- bixbyite diindium trioxide (space group Ia-3), oxygen–oxygen defect pair (O_{i}–O_{i}), charge +1, spin 1/2, about C1 symmetry, nucleus: In with 6 O at 2.08 to 2.23 Å, 3.13 Å from the atom with the most spin: DD-PBE0 on HSE06 geometries (remark: the isotropic part lacks core polarization) ¹¹⁵In isotropic hyperfine constant -23.8 MHz, b(¹¹⁵In) (A∥ = a + 2b) 1.65 MHz
- indium gallium zinc oxide (InGaZnO4) (space group P2/m), substitutional manganese impurity at the gallium site (MnGa), Ga and Zn ordered in rows, charge 0, spin 2, about Cs symmetry, nucleus: In with 6 O at 2.14 to 2.25 Å, 3.63 Å from the atom with the most spin, mean of 2 alike: r2SCAN on HSE06 geometries (remark: the isotropic part lacks core polarization) ¹¹⁵In isotropic hyperfine constant 13.3 MHz, b(¹¹⁵In) (A∥ = a + 2b) 0.79 MHz